First-principles data

formula  symmetry  theory  computed onset above band gap [eV]  onset of direct absorption at 10 per μm [eV]  direct absorption at 589 nm [per μm]  efficiency of an ideal solar cell 0.5 μm thick by direct absorption [%]
OsSi2  Cmce, No. 64  r²SCAN shifted to the HSE06 gap  0.78  2.43  0.24  12.2
Sr7SiN6  Pbcn, No. 60  r²SCAN shifted to the HSE06 gap  0.31  3.11  0.00  11.9
KAgZnS2  Cmme  r²SCAN+rVV10 shifted to the HSE06 gap  0.49  3.77  0.00  2.5
Tl2CrUCl8  P-1  r²SCAN+U+rVV10 shifted to the HSE06 gap  0.00  2.53  0.00  6.3
EuYCuSeS2  Cmcm, No. 63  r²SCAN shifted to the HSE06 gap  0.02  1.62  8.6  31.2
Ca3As2  P-3m1, No. 164  r²SCAN+rVV10 shifted to the HSE06 gap  0.56  2.56  0.20  13.3
MnSbTe2I  C2/m, No. 12  r²SCAN+rVV10 shifted to the HSE06 gap  0.19  1.92  23  24.0
Na5SiP3  P21/c, No. 14  r²SCAN shifted to the HSE06 gap  0.15  2.79  0.20  17.1
TiRuCl6  P31m  r²SCAN+U+rVV10 shifted to the HSE06 gap  0.10  2.44  0.00  12.3
Ag7S2BrCl2  Imm2, No. 44  r²SCAN shifted to the HSE06 gap  0.89  3.47  0.00  7.8
K3LiPu2O9  P-3m1, No. 164  r²SCAN shifted to the HSE06 gap  0.02  3.01  0.00  8.2
K3CrRh2Se6  C2/m, No. 12  r²SCAN shifted to the HSE06 gap  0.28  2.31  0.082  16.3